compound & space group & case & method & result \\
\hline
Nb2C & Pnma & +1.6% uniaxial strain along [010], other dimensions held & vdW-DF-cx & DOS within ~0.4 eV of E_F 0.487 states/eV per atom; E(ε) − E(0) 4.876 meV atom⁻¹; applied uniaxial stress (σ > 0 for tension) 6.535 GPa \\
Nb2O9Pb3Zr & No. 123 & ε_biax = -1% in the (001) plane & LAK & DOS within ~0.4 eV of E_F 0.285 states/eV per atom \\
Au2InSb3 & No. 156 & - & rev-vdW-DF2 & DOS within ~0.4 eV of E_F 0.415 states/eV per atom \\
HfNbAlC & P3m1 & - & GGA-PBEsol & DOS within ~0.4 eV of E_F 0.335 states/eV per atom \\